Computed values

DFT-r2SCAN run on Nb at an Zr site in a-Zr41Si11N48, mean over sites (remark: a learned potential made the glass) finished: Bader charge of Nb = 1.97 e, Bader volume of Nb = 12.4 Å³, magnetic moment of Nb = 0 μB, distance from Nb to its nearest atom = 2.00 Å
r2SCAN on r2SCAN+rVV10 geometries run on a-SiO2 functionalized with OH at 4.1 groups/nm², Nb atom (in F3Nb; bonded to 3 F, and to 3 O of the surface) of the adsorbed product of the step O-H* + O-NbF4* → (O)2NbF3* + HF (earlier: NbF5 monomer binds at O-H and loses F as HF), coverage 0.69 per nm² (remark: one small patch, and a learned potential made the glass; the surface is metastable, as it has a lower form; the product may have lower forms) finished: Bader charge of Nb (ground state) = 2.98 e